Simulation summary

Calculations on a neutral Mg vacancy in MgScCu2Ga2 in P-3m1 (36-atom cell, from the pure elements) with DFT (LDA) (remark: doubtful: it includes the strain energy of another functional's geometry) yield a ΔEf of 2.27 eV.

Calculations on a neutral Pt-on-Ni antisite (site 2 of 3) in CoPt6Ni5 in P4/mmm (48-atom cell, from the pure elements) with DFT-r2SCAN yield a ΔEf of 0.29 eV.

Calculations on monoclinic AsCd2Ge2P3 in C2, monoclinic with M11-L yield a harmonic mean of the directional hole effective masses of 0.156 m0.

With HSE03, we obtain for a nanosheet of rhombohedral CrSe8V3 in R-3m, rhombohedral (2 monolayers) a calculated bandgap of 0.00 eV.

Calculations on tetragonal Al6Co3Cu2Ru in I4mm, tetragonal with PET-OMat-S (machine-learned potential) yield an incompressibility of 152 GPa.

Calculations on orthorhombic CaO3 in Aea2, orthorhombic with BEEF-vdW (remark: doubtful: it includes the strain energy of another functional's geometry) yield a formation energy from the elements of -1.49 eV per atom.

Calculations on a (010) slab of monoclinic Ag2Si4Y3 in C2/m, monoclinic (d_slab = 6.3 Å) with DFT-HSE06 yield a DOS within ~0.2 eV of EF of 0.299 states/eV per atom.

Calculations on cubic MnTa3 in Pm-3n, cubic with AM05 yield a DOS within ~0.4 eV of EF of 1.081 states/eV per atom.

With DFT-r2SCAN, we obtain for a substitutional Si impurity at the As site (site 1 of 2) in tetragonal As5Ca8Se in I-4, tetragonal (1/10 substitution) an energy of substitution of 2.69 eV.

Calculations on a (001) slab of tetragonal MnNi2 in I4_1/amd, tetragonal (d_slab = 5.4 Å) with DFT-r2SCAN yield an electron work function of 4.76 eV.

With DFT-PBEsol, we obtain for Cu substituting for Al in Ta2AlC MAX phase in P63/mmc (1 in 8) a DOS within ~0.4 eV of EF of 0.347 states/eV per atom.

With DFT-HSE06, we obtain for monoclinic Cu2Mg4Y3 in C2/m, monoclinic (remark: doubtful: it includes the strain energy of another functional's geometry) a formation energy from the elements of -0.10 eV per atom.